- AbA AbA-stacked MoSSe bilayer with the lower layer ordered S-Mo-Se and the upper layer Se-Mo-S, from the bottom, compressed along the stacking direction at 4 GPa, stacking written bottom first, anions in caps: r2SCAN+rVV10 (remark: not checked against measurements) energy (enthalpy) relative to AbA BcB stacking 186.69 meV per unit cell, interlayer spacing between the facing atomic planes 3.481 Å